According to RPBE ΔSCF on r²SCAN+rVV10 geometries, a surface W atom (bonded to 10 W, and to O of the adsorbate; 0.1 Å above the adsorbate-free surface's top heavy atom) beside reacted W(CO)6 (split into C5O5W (on W) and CO (on W)) on adsorbate-free W (110) facet (coverage 0.88 per nm²) (remark: its lab check passed, but had no case like this; other products may be lower) has a W 4f7/2 binding energy (referenced to the Fermi level, calibrated to one measured line) of 31.39 eV and a W 4f7/2 relative binding energy (substrate line set to zero) of 0.00 eV.